Compound; Space group; Method; Remark; avg. distance from Ti to its 12 NNs [angstrom]
Pt4AgTi3Cu2; #47; r2SCAN; -; 2.793
Ti3VRh2Pt2; #69; r2SCAN; "not the ground state; doubtful"; 2.750
Hf2TiZr6Ag3; #65; r2SCAN; -; 3.102